Relaxed structures from a DFT study of S on C's site at the C core of the Frank partial of vacancy type in SiC (P63mc)

They can include metastable forms and reference structures, such as a clean host or a free molecule. Learned potentials proposed many of the starting structures, and made any amorphous part.

The defect in the dipole's cell (C359SSi360), relaxed in r2SCAN:
720
Lattice="15.9459 -19.0004 0.0069 16.0182 19.0004 0.1043 0 0 12.3107" pbc="T T T"
Si 21.26 -10.889 0.045
C 15.936 -9.074 0.032
Si 19.473 -8.437 0.049
C 14.202 -6.489 0.048
C 10.747 -3.732 0.043
C 21.251 -9 0.052
C 19.484 -6.549 0.07
Si 15.989 -5.932 0.065
Si 21.238 -5.869 0.073
C 16.046 -4.062 0.097
C 21.259 -4.003 0.092
Si 17.81 -3.44 0.104
Si 12.59 -3.348 0.082
C 17.899 -1.567 0.141
C 12.812 -1.529 0.126
Si 11.144 -0.869 0.125
Si 16.164 -0.938 0.145
Si 21.37 -0.913 0.147
C 9.008 2.899 0.091
C 14.3 3.406 0.147
Si 10.762 3.764 0.13
Si 21.251 3.996 0.144
Si 16.039 4.056 0.143
C 10.693 5.609 0.103
Si 7.109 5.739 0.064
C 16.012 5.929 0.117
C 21.276 5.858 0.107
Si 12.463 6.376 0.109
Si 17.772 6.574 0.113
C 7.123 7.646 0.063
C 12.467 8.251 0.092
C 17.767 8.465 0.091
Si 10.657 8.674 0.082
Si 15.99 9.079 0.09
C 10.66 10.555 0.064
C 11.17 0.923 0.198
C 16.146 0.928 0.178
Si 9.402 1.129 0.151
Si 14.412 1.547 0.183
Si 19.549 1.553 0.215
C 19.496 3.424 0.15
C 21.284 0.917 0.3
C 25.255 0.464 1.346
Si 4.43 -2.298 1.447
C 4.401 -0.351 1.369
Si 0.763 0.323 1.44
Si 6.236 0.27 1.38
C 16.766 -16.753 1.482
C 18.607 -14.2 1.529
C 13.226 -14.034 1.507
Si 15.025 -13.487 1.52
C 15.038 -11.568 1.547
C 9.728 -11.091 1.523
Si 13.283 -10.821 1.54
C 7.944 -8.374 1.509
Si 11.515 -8.146 1.543
C 6.17 -5.647 1.492
Si 7.973 -5.176 1.488
C 8.028 -3.226 1.458
C 2.604 -2.902 1.458
Si 24.235 -1.105 1.538
C 30.872 -0.307 1.547
Si 27.178 0.533 1.483
C 6.315 2.307 1.504
Si 2.648 2.876 1.485
Si 20.395 -13.518 1.554
C 20.396 -11.589 1.576
Si 18.603 -10.997 1.565
C 18.598 -9.098 1.582
C 13.266 -8.929 1.557
C 23.923 -8.756 1.6
Si 16.83 -8.458 1.578
Si 22.117 -8.311 1.596
C 16.849 -6.569 1.602
C 22.119 -6.442 1.609
C 11.527 -6.266 1.56
Si 18.615 -5.939 1.612
Si 13.347 -5.835 1.59
Si 23.865 -5.716 1.6
C 18.657 -4.066 1.638
C 13.417 -3.985 1.632
C 23.847 -3.895 1.597
Si 15.204 -3.421 1.642
Si 20.406 -3.406 1.639
Si 9.898 -3.066 1.591
Si 25.498 -2.982 1.592
C 29.099 -2.937 1.57
C 27.358 2.524 1.568
Si 29.179 3.028 1.583
Si 8.023 3.28 1.628
Si 23.876 3.807 1.578
C 8.024 5.196 1.612
C 23.93 5.654 1.591
Si 25.751 6.01 1.606
Si 9.771 6.086 1.638
Si 20.415 6.515 1.643
C 9.793 7.97 1.623
Si 7.978 8.366 1.603
C 15.121 8.42 1.632
C 20.416 8.398 1.624
Si 23.993 8.735 1.614
Si 13.327 8.937 1.628
Si 18.653 9.081 1.626
C 13.315 10.836 1.608
C 18.636 10.978 1.609
Si 11.507 11.291 1.601
Si 22.205 11.435 1.61
Si 16.852 11.634 1.607
C 11.491 13.207 1.589
C 16.83 13.554 1.588
Si 13.21 14.084 1.583
Si 18.626 14.176 1.587
Si 14.957 16.753 1.562
C 15.318 -1.558 1.686
C 20.506 -1.545 1.68
C 10.335 -1.286 1.702
Si 13.596 -0.925 1.704
Si 18.75 -0.938 1.687
C 13.589 0.918 1.736
C 18.709 0.928 1.743
Si 16.973 1.561 1.72
C 11.681 3.312 1.688
C 16.901 3.438 1.685
C 22.092 3.364 1.688
Si 13.416 3.985 1.683
Si 18.646 4.058 1.685
C 13.371 5.835 1.654
C 18.642 5.934 1.655
Si 15.126 6.534 1.652
S 8.875 -0.272 1.784
Si 11.85 1.499 1.774
Si 22.172 1.519 1.877
Si 24.477 1.279 2.832
C 6.804 -0.541 2.894
C 14.028 -16.691 3.013
Si 15.86 -16.098 3.026
Si 12.377 -13.294 3.05
Si 8.844 -7.835 3.048
C 8.834 -5.932 3.034
Si 5.287 -4.946 3.024
C 5.29 -3.033 2.997
Si 7.091 -2.445 2.973
C 1.673 -0.327 2.978
C 28.047 -0.27 3.045
Si 3.51 0.298 2.965
C 3.56 2.236 3.021
C 15.904 -14.172 3.055
Si 17.704 -13.556 3.071
C 17.712 -11.637 3.097
C 12.38 -11.38 3.075
Si 15.939 -10.97 3.091
Si 21.26 -10.89 3.123
Si 10.634 -10.563 3.065
C 15.936 -9.074 3.11
C 21.252 -9.002 3.13
C 10.598 -8.67 3.075
Si 14.179 -8.367 3.103
Si 19.473 -8.438 3.127
Si 24.796 -8.049 3.14
C 14.202 -6.489 3.127
C 19.485 -6.55 3.148
C 24.798 -6.177 3.138
Si 15.989 -5.932 3.144
Si 10.67 -5.581 3.105
Si 26.518 -5.275 3.135
Si 22.997 -3.319 3.135
C 26.491 -3.346 3.128
Si 28.15 -2.337 3.104
C 23.164 -1.422 3.109
Si 29.944 0.355 3.083
Si 5.376 2.916 3.051
C 24.695 3.098 3.096
Si 26.539 3.329 3.116
C 5.367 4.877 3.089
C 26.597 5.252 3.14
Si 7.107 5.733 3.14
Si 23.074 6.338 3.142
C 7.123 7.643 3.139
C 23.075 8.213 3.15
C 10.66 10.554 3.141
C 21.301 10.858 3.148
C 15.969 10.978 3.148
Si 14.169 11.548 3.143
Si 19.528 11.587 3.147
C 14.138 13.489 3.125
C 19.508 13.498 3.13
Si 15.917 14.185 3.124
C 15.883 16.113 3.106
Si 17.702 16.748 3.101
Si 21.239 -5.87 3.151
C 16.045 -4.062 3.178
C 21.26 -4.003 3.169
C 10.733 -3.725 3.156
Si 17.809 -3.44 3.183
Si 12.576 -3.346 3.182
C 17.896 -1.566 3.222
Si 16.16 -0.938 3.23
Si 21.371 -0.913 3.225
C 8.965 2.82 3.189
C 14.299 3.405 3.226
C 19.497 3.424 3.228
Si 10.726 3.726 3.217
Si 21.251 3.996 3.222
Si 16.038 4.056 3.22
C 10.681 5.587 3.184
C 16.011 5.928 3.195
C 21.276 5.857 3.184
Si 12.454 6.365 3.188
Si 17.771 6.573 3.19
C 12.464 8.244 3.169
C 17.766 8.465 3.169
Si 10.656 8.672 3.16
Si 21.32 8.967 3.159
Si 15.989 9.077 3.167
C 12.768 -1.524 3.268
Si 11.082 -0.877 3.327
C 11.025 0.907 3.336
C 16.141 0.928 3.259
Si 14.405 1.545 3.267
Si 19.55 1.553 3.292
C 21.284 0.917 3.377
Si 9.176 0.98 3.521
Si 6.18 0.224 4.398
C 25.256 0.464 4.424
C 7.98 -3.302 4.513
C 2.591 -2.91 4.543
Si 4.408 -2.305 4.529
C 4.36 -0.359 4.525
Si 0.755 0.322 4.527
C 16.762 -16.753 4.562
C 18.605 -14.199 4.608
C 13.226 -14.035 4.584
Si 15.024 -13.487 4.598
Si 20.393 -13.515 4.633
C 15.038 -11.569 4.624
C 9.728 -11.092 4.6
Si 18.602 -10.997 4.643
Si 13.283 -10.821 4.618
C 13.266 -8.93 4.635
C 7.942 -8.377 4.585
Si 11.515 -8.148 4.622
C 11.527 -6.269 4.641
C 6.155 -5.669 4.566
Si 7.958 -5.209 4.555
C 29.098 -2.938 4.649
Si 24.236 -1.105 4.615
C 30.867 -0.308 4.628
Si 27.179 0.533 4.561
C 6.297 2.289 4.587
C 27.358 2.524 4.645
Si 2.643 2.877 4.567
Si 14.955 16.752 4.642
C 20.395 -11.587 4.655
C 18.597 -9.098 4.66
C 23.923 -8.756 4.677
Si 16.83 -8.458 4.655
Si 22.117 -8.311 4.673
C 16.85 -6.57 4.679
C 22.119 -6.443 4.686
Si 18.616 -5.94 4.689
Si 13.348 -5.838 4.671
Si 23.866 -5.716 4.677
C 18.658 -4.066 4.716
C 13.417 -3.99 4.715
C 23.847 -3.895 4.674
Si 15.201 -3.422 4.724
Si 20.407 -3.406 4.716
Si 9.809 -3.021 4.679
Si 25.499 -2.982 4.67
Si 29.179 3.028 4.661
Si 8.004 3.283 4.709
Si 23.877 3.807 4.656
C 8.019 5.199 4.69
C 23.931 5.654 4.669
C 13.37 5.834 4.731
C 18.642 5.935 4.733
Si 25.751 6.01 4.683
Si 9.768 6.083 4.715
Si 15.125 6.534 4.729
Si 20.416 6.515 4.721
C 9.793 7.969 4.7
Si 7.978 8.365 4.679
C 15.121 8.419 4.71
C 20.416 8.398 4.702
Si 23.992 8.733 4.691
Si 13.326 8.935 4.705
Si 18.652 9.08 4.705
C 13.315 10.835 4.685
C 18.635 10.976 4.69
Si 11.506 11.291 4.678
Si 22.197 11.425 4.688
Si 16.85 11.631 4.685
C 11.49 13.206 4.667
C 16.826 13.551 4.668
Si 13.209 14.083 4.661
Si 18.62 14.17 4.664
C 15.315 -1.557 4.772
C 20.507 -1.545 4.757
C 9.96 -1.192 4.846
Si 13.595 -0.921 4.8
Si 18.751 -0.937 4.765
C 13.577 0.922 4.811
C 18.71 0.928 4.82
Si 16.974 1.563 4.796
C 11.679 3.31 4.764
C 16.902 3.439 4.762
C 22.093 3.365 4.765
Si 13.412 3.984 4.758
Si 18.647 4.059 4.761
Si 11.83 1.497 4.856
Si 22.174 1.519 4.953
C 8.747 -0.09 5.114
C 7.252 -0.542 5.724
Si 24.477 1.279 5.909
Si 7.163 -2.498 6.008
C 14.027 -16.691 6.092
Si 15.858 -16.097 6.106
C 15.903 -14.171 6.134
Si 17.703 -13.555 6.149
Si 12.377 -13.294 6.127
Si 10.634 -10.565 6.142
Si 8.844 -7.841 6.125
C 8.831 -5.941 6.107
Si 5.303 -4.94 6.099
C 5.327 -2.999 6.069
C 1.661 -0.325 6.072
C 28.046 -0.27 6.124
Si 3.49 0.303 6.054
C 3.553 2.24 6.106
Si 5.372 2.915 6.124
C 17.712 -11.636 6.175
C 12.379 -11.381 6.152
Si 15.939 -10.97 6.168
Si 21.26 -10.888 6.2
C 15.936 -9.075 6.188
C 21.252 -9 6.208
C 10.598 -8.674 6.153
Si 14.18 -8.368 6.181
Si 19.473 -8.438 6.204
Si 24.795 -8.048 6.217
C 19.485 -6.55 6.225
C 14.204 -6.492 6.205
C 24.798 -6.177 6.215
Si 15.99 -5.933 6.221
Si 21.239 -5.87 6.228
Si 10.662 -5.571 6.175
Si 26.518 -5.275 6.213
C 21.261 -4.003 6.246
C 10.714 -3.707 6.217
Si 22.997 -3.319 6.212
C 26.49 -3.346 6.207
Si 28.149 -2.337 6.183
C 23.166 -1.423 6.185
Si 29.942 0.355 6.163
C 24.694 3.098 6.174
Si 26.539 3.329 6.194
C 5.366 4.876 6.167
C 26.596 5.252 6.218
Si 7.107 5.737 6.217
Si 23.074 6.338 6.219
C 7.122 7.646 6.216
C 12.465 8.246 6.247
C 23.075 8.213 6.228
C 17.767 8.465 6.248
Si 10.656 8.673 6.236
Si 21.32 8.964 6.238
Si 15.989 9.077 6.246
C 10.659 10.555 6.219
C 21.3 10.853 6.228
C 15.969 10.979 6.228
Si 14.169 11.548 6.221
Si 19.533 11.591 6.225
C 14.137 13.489 6.204
C 19.518 13.509 6.207
Si 15.916 14.186 6.203
C 15.881 16.113 6.186
Si 17.7 16.75 6.184
C 16.047 -4.063 6.255
Si 17.81 -3.44 6.261
Si 12.559 -3.341 6.25
C 17.898 -1.566 6.299
C 12.708 -1.514 6.323
Si 16.163 -0.936 6.307
Si 21.374 -0.913 6.301
C 16.142 0.93 6.332
Si 14.405 1.55 6.338
C 8.98 2.847 6.265
C 14.301 3.409 6.3
C 19.498 3.425 6.304
Si 10.729 3.735 6.292
Si 21.252 3.997 6.299
Si 16.039 4.058 6.296
C 10.684 5.594 6.261
C 16.012 5.93 6.272
C 21.276 5.858 6.262
Si 12.455 6.369 6.265
Si 17.772 6.574 6.268
Si 10.991 -0.88 6.366
C 11.046 0.909 6.418
Si 19.554 1.554 6.367
C 21.288 0.917 6.453
Si 9.22 1.005 6.539
Si 6.339 0.238 7.397
C 4.47 -0.35 7.537
C 25.254 0.464 7.502
C 16.761 -16.75 7.643
C 6.161 -5.666 7.644
Si 7.967 -5.216 7.63
C 7.997 -3.312 7.583
C 2.614 -2.898 7.617
Si 4.443 -2.298 7.598
Si 0.754 0.325 7.608
Si 27.177 0.533 7.639
C 6.334 2.292 7.647
Si 2.643 2.882 7.645
C 18.604 -14.196 7.687
C 13.225 -14.035 7.662
Si 15.024 -13.486 7.676
Si 20.393 -13.514 7.71
C 15.037 -11.568 7.702
C 20.395 -11.586 7.732
C 9.727 -11.093 7.678
Si 18.602 -10.996 7.721
Si 13.282 -10.821 7.695
C 18.598 -9.097 7.737
C 13.265 -8.93 7.712
Si 16.831 -8.459 7.733
C 7.943 -8.378 7.664
Si 11.514 -8.145 7.697
C 11.525 -6.264 7.712
Si 13.347 -5.835 7.743
Si 25.499 -2.982 7.748
C 29.098 -2.937 7.728
Si 24.236 -1.105 7.693
C 30.865 -0.306 7.711
C 27.357 2.524 7.723
Si 29.177 3.029 7.739
Si 23.876 3.807 7.734
C 23.93 5.653 7.747
C 11.49 13.207 7.745
C 16.833 13.556 7.745
Si 13.209 14.084 7.74
Si 18.63 14.178 7.742
Si 14.956 16.754 7.722
C 23.922 -8.754 7.755
Si 22.117 -8.31 7.751
C 16.852 -6.571 7.756
C 22.119 -6.442 7.764
Si 18.617 -5.94 7.766
Si 23.865 -5.716 7.755
C 18.66 -4.067 7.791
C 13.412 -3.986 7.782
C 23.847 -3.895 7.752
Si 15.199 -3.421 7.795
Si 20.409 -3.406 7.793
Si 9.821 -3.016 7.76
C 15.301 -1.556 7.837
C 20.512 -1.545 7.832
Si 18.758 -0.937 7.838
Si 8.027 3.301 7.777
C 11.686 3.316 7.837
C 16.905 3.441 7.837
C 22.092 3.365 7.843
Si 13.417 3.989 7.833
Si 18.649 4.06 7.838
C 8.023 5.211 7.768
C 13.373 5.839 7.808
C 18.644 5.936 7.81
Si 25.751 6.009 7.761
Si 9.771 6.091 7.791
Si 15.127 6.536 7.807
Si 20.416 6.516 7.799
C 9.793 7.974 7.777
Si 7.978 8.368 7.756
C 15.122 8.421 7.788
C 20.417 8.398 7.781
Si 23.992 8.732 7.769
Si 13.327 8.938 7.782
Si 18.654 9.082 7.783
C 13.315 10.836 7.763
C 18.638 10.98 7.768
Si 11.506 11.292 7.756
Si 22.199 11.425 7.765
Si 16.853 11.635 7.763
C 9.964 -1.186 7.934
Si 13.575 -0.918 7.855
C 13.588 0.925 7.883
C 18.716 0.929 7.894
Si 11.846 1.503 7.922
Si 16.982 1.565 7.866
Si 22.173 1.519 8.033
C 8.773 -0.079 8.178
C 7.288 -0.551 8.767
Si 24.476 1.28 8.987
C 5.344 -2.992 9.145
Si 7.182 -2.498 9.076
C 1.7 -0.32 9.131
Si 3.553 0.31 9.102
C 14.026 -16.689 9.17
Si 15.857 -16.095 9.182
C 15.903 -14.169 9.211
Si 17.702 -13.553 9.227
Si 12.376 -13.294 9.205
C 12.38 -11.381 9.23
Si 15.938 -10.969 9.246
Si 10.634 -10.565 9.219
C 10.598 -8.674 9.229
Si 8.846 -7.84 9.203
C 8.836 -5.941 9.185
Si 5.311 -4.935 9.177
C 28.044 -0.269 9.202
Si 29.939 0.356 9.24
C 3.573 2.243 9.173
Si 5.391 2.914 9.193
C 5.373 4.875 9.239
C 17.712 -11.635 9.253
Si 21.259 -10.886 9.278
C 15.936 -9.074 9.265
C 21.251 -8.999 9.285
Si 14.18 -8.368 9.256
Si 19.473 -8.437 9.282
Si 24.795 -8.047 9.295
C 14.205 -6.492 9.278
C 19.484 -6.549 9.303
C 24.797 -6.176 9.293
Si 15.991 -5.934 9.296
Si 21.239 -5.869 9.306
Si 10.667 -5.571 9.25
Si 26.517 -5.275 9.29
C 16.049 -4.064 9.325
C 21.26 -4.003 9.325
C 10.725 -3.707 9.293
Si 17.812 -3.44 9.334
Si 12.567 -3.341 9.323
Si 22.997 -3.319 9.29
C 26.49 -3.345 9.285
Si 28.149 -2.336 9.261
C 23.165 -1.422 9.264
C 8.993 2.86 9.338
C 24.694 3.098 9.252
Si 26.538 3.329 9.272
C 26.596 5.252 9.296
C 10.688 5.601 9.337
Si 7.107 5.746 9.292
C 16.015 5.932 9.349
C 21.276 5.858 9.34
Si 23.074 6.338 9.298
Si 12.459 6.373 9.342
Si 17.774 6.576 9.345
C 7.122 7.651 9.293
C 12.466 8.25 9.325
C 23.076 8.214 9.307
C 17.768 8.467 9.325
Si 10.657 8.676 9.314
Si 21.32 8.966 9.316
Si 15.991 9.08 9.323
C 10.659 10.557 9.297
C 21.302 10.857 9.307
C 15.971 10.982 9.305
Si 14.17 11.551 9.298
Si 19.535 11.595 9.303
C 14.141 13.492 9.281
C 19.525 13.515 9.285
Si 15.922 14.19 9.28
C 15.892 16.118 9.262
Si 17.717 16.756 9.257
C 17.905 -1.567 9.368
C 12.723 -1.514 9.394
Si 11.013 -0.874 9.432
Si 16.173 -0.936 9.368
Si 21.373 -0.913 9.379
C 16.158 0.93 9.4
Si 14.43 1.553 9.4
Si 19.551 1.553 9.446
C 14.308 3.412 9.373
C 19.497 3.425 9.383
Si 10.741 3.745 9.363
Si 21.251 3.997 9.377
Si 16.044 4.06 9.372
C 11.07 0.917 9.485
C 21.285 0.917 9.532
Si 9.245 1.021 9.58
Si 6.349 0.249 10.485
C 4.484 -0.346 10.61
C 25.253 0.464 10.58
C 16.767 -16.749 10.714
C 13.225 -14.034 10.74
C 7.945 -8.373 10.743
C 6.166 -5.658 10.722
Si 7.974 -5.209 10.709
C 8.012 -3.304 10.661
C 2.622 -2.894 10.694
Si 4.456 -2.292 10.676
Si 0.765 0.326 10.672
Si 27.176 0.533 10.717
C 6.345 2.299 10.724
Si 2.649 2.881 10.716
C 18.607 -14.197 10.761
Si 15.024 -13.486 10.754
Si 20.396 -13.516 10.785
C 15.037 -11.568 10.78
C 20.396 -11.588 10.809
C 9.728 -11.091 10.756
Si 18.603 -10.996 10.798
Si 13.283 -10.821 10.773
C 18.598 -9.097 10.815
C 13.266 -8.93 10.789
C 23.922 -8.754 10.833
Si 16.83 -8.458 10.811
Si 22.117 -8.31 10.829
Si 11.516 -8.149 10.772
C 16.849 -6.569 10.834
C 22.118 -6.441 10.842
C 11.53 -6.271 10.785
Si 18.615 -5.939 10.844
Si 13.351 -5.839 10.817
Si 23.865 -5.715 10.833
C 23.846 -3.894 10.83
Si 9.837 -3.016 10.835
Si 25.498 -2.981 10.826
C 29.1 -2.936 10.804
Si 24.235 -1.105 10.771
C 30.872 -0.305 10.779
C 27.357 2.524 10.801
Si 29.177 3.029 10.817
Si 8.029 3.32 10.838
Si 23.876 3.807 10.812
C 8.022 5.22 10.842
C 23.93 5.654 10.825
Si 25.751 6.01 10.839
Si 7.978 8.368 10.836
Si 23.993 8.735 10.848
C 13.316 10.838 10.84
C 18.639 10.982 10.845
Si 11.507 11.293 10.834
Si 22.201 11.43 10.843
Si 16.855 11.637 10.84
C 11.491 13.207 10.823
C 16.836 13.559 10.823
Si 13.21 14.085 10.816
Si 18.635 14.182 10.82
Si 14.959 16.756 10.796
C 18.657 -4.066 10.87
C 13.424 -3.992 10.851
Si 15.209 -3.423 10.867
Si 20.407 -3.406 10.871
C 15.336 -1.56 10.9
C 20.508 -1.545 10.911
Si 13.626 -0.919 10.904
Si 18.752 -0.938 10.917
C 13.631 0.924 10.94
Si 16.976 1.562 10.948
C 11.7 3.329 10.908
C 16.902 3.439 10.917
C 22.092 3.365 10.921
Si 13.429 3.996 10.909
Si 18.647 4.059 10.917
C 13.378 5.843 10.885
C 18.643 5.935 10.888
Si 9.774 6.095 10.867
Si 15.13 6.539 10.884
Si 20.416 6.516 10.877
C 9.794 7.976 10.855
C 15.123 8.423 10.865
C 20.417 8.399 10.859
Si 13.328 8.939 10.86
Si 18.654 9.084 10.861
C 10.001 -1.182 11.007
C 18.711 0.928 10.975
Si 11.912 1.522 10.96
Si 22.172 1.519 11.111
C 8.8 -0.077 11.216
C 7.316 -0.548 11.827
Si 24.475 1.28 12.066
C 14.029 -16.69 12.246
C 5.351 -2.979 12.227
Si 7.197 -2.473 12.155
C 1.683 -0.321 12.198
Si 3.526 0.309 12.169
C 3.568 2.242 12.246
Si 15.861 -16.097 12.258
C 15.905 -14.171 12.288
Si 17.704 -13.555 12.303
Si 12.377 -13.293 12.283
C 17.712 -11.636 12.33
C 12.38 -11.379 12.308
Si 15.939 -10.969 12.324
Si 10.634 -10.562 12.298
C 10.599 -8.669 12.308
Si 14.179 -8.367 12.335
Si 8.844 -7.832 12.284
C 8.835 -5.925 12.27
Si 10.676 -5.584 12.321
Si 5.314 -4.925 12.256
Si 28.15 -2.336 12.337
C 23.164 -1.422 12.342
C 28.047 -0.27 12.278
Si 29.945 0.356 12.315
Si 5.386 2.912 12.272
C 24.694 3.098 12.329
Si 26.539 3.33 12.349
C 5.372 4.873 12.316
C 15.888 16.117 12.337
Si 17.711 16.754 12.331
Si 24.795 -8.047 12.373
C 24.798 -6.176 12.371
Si 26.518 -5.275 12.368
Si 22.996 -3.319 12.368
C 26.491 -3.345 12.362
C 26.596 5.253 12.374
Si 23.074 6.339 12.375
C 23.075 8.214 12.384
Si 21.321 8.968 12.394
C 21.304 10.861 12.385
C 15.97 10.981 12.381
Si 14.17 11.55 12.376
Si 19.537 11.596 12.381
C 14.14 13.491 12.358
C 19.528 13.518 12.364
Si 15.92 14.189 12.357
